DFT results

* tetragonal Cs2(SH)Cl (No. 129): r2SCAN+rVV10 quadrupole coupling size (S) 31.8 MHz, highest NQR line (S) 15.9 MHz, field gradient Vzz (Cl) 0.82 ×10²¹ V/m², field gradient's asymmetry (Cl) 0.00, quadrupole coupling size (Cl) 1.63 MHz, highest NQR line (Cl) 0.814 MHz
* tetragonal LaOS (No. 139): DFT-r2SCAN quadrupole coupling size (O) 0.607 MHz, highest NQR line (O) 0.182 MHz, field gradient Vzz (S) 26.6 ×10²¹ V/m², field gradient's asymmetry (S) 0.00, quadrupole coupling size (S) 44.7 MHz, highest NQR line (S) 22.3 MHz
* triclinic CuNiSe2 (No. 2): DFT-r2SCAN quadrupole coupling size (Ni) 22.1 MHz, highest NQR line (Ni) 11.5 MHz
* LaMgZnGe2 (I-4m2): DFT-r2SCAN quadrupole coupling size (Mg) 2.45 MHz, highest NQR line (Mg) 0.736 MHz, field gradient Vzz (Zn) 0.10 ×10²¹ V/m², field gradient's asymmetry (Zn) 0.00, quadrupole coupling size (Zn) 0.306 MHz, highest NQR line (Zn) 0.092 MHz
* orthorhombic CaMgNp2O8 (No. 65): r2SCAN+U quadrupole coupling size (Mg) 1.29 MHz, highest NQR line (Mg) 0.350 MHz
* monoclinic BaLaPd2 (No. 11): DFT-r2SCAN quadrupole coupling size (La) 22.5 MHz, highest NQR line (La) 4.71 MHz
* monoclinic Ba3Mn2NbO9 (No. 12): r2SCAN+U quadrupole coupling size (Nb) 64.0 MHz, highest NQR line (Nb) 10.7 MHz
* orthorhombic SrCaCdBi2 (No. 36): r2SCAN+rVV10 quadrupole coupling size (Ca) 0.805 MHz, highest NQR line (Ca) 0.171 MHz, field gradient Vzz (Cd) -3.23 ×10²¹ V/m², field gradient's asymmetry (Cd) 0.96
* tetragonal La2Au4InGa3 (No. 115): DFT-r2SCAN quadrupole coupling size (In) 136 MHz, highest NQR line (In) 22.6 MHz
* monoclinic Cu2MgSiSeS3 (No. 8): DFT-r2SCAN quadrupole coupling size (Mg) 6.28 MHz, highest NQR line (Mg) 1.87 MHz, field gradient Vzz (Si) 0.111 ×10²¹ V/m², field gradient's asymmetry (Si) 0.42, field gradient Vzz (Se) 24.8 ×10²¹ V/m², field gradient's asymmetry (Se) 0.05
* orthorhombic CaNbNi10 (No. 47): DFT-r2SCAN quadrupole coupling size (Nb) 90.9 MHz, highest NQR line (Nb) 15.1 MHz
* CdCl2-type nickel(IV) oxide: r2SCAN+U+rVV10 quadrupole coupling size (O) 2.47 MHz, highest NQR line (O) 0.740 MHz
* monoclinic LiAc2BiO6 (No. 14): DFT-r2SCAN quadrupole coupling size (Bi) 36.9 MHz, highest NQR line (Bi) 5.69 MHz, field gradient Vzz (Ac) -25.0 ×10²¹ V/m², field gradient's asymmetry (Ac) 0.40
* monoclinic NaCuMgS2 (No. 13): DFT-r2SCAN quadrupole coupling size (Cu) 64.2 MHz, highest NQR line (Cu) 32.3 MHz, field gradient Vzz (Mg) 1.22 ×10²¹ V/m², field gradient's asymmetry (Mg) 0.32, quadrupole coupling size (Mg) 5.86 MHz, highest NQR line (Mg) 1.72 MHz
* tetragonal BaSr2Cu2 (No. 127): DFT-r2SCAN quadrupole coupling size (Sr) 33.6 MHz, highest NQR line (Sr) 5.59 MHz, field gradient Vzz (Cu) -2.12 ×10²¹ V/m², field gradient's asymmetry (Cu) 0.25, quadrupole coupling size (Cu) 11.3 MHz, highest NQR line (Cu) 5.70 MHz
* hexagonal Ti2MnFe3 (No. 194): DFT-r2SCAN quadrupole coupling size (Mn) 39.3 MHz, highest NQR line (Mn) 11.8 MHz, field gradient Vzz (Fe) -5.92 ×10²¹ V/m², field gradient's asymmetry (Fe) 0.23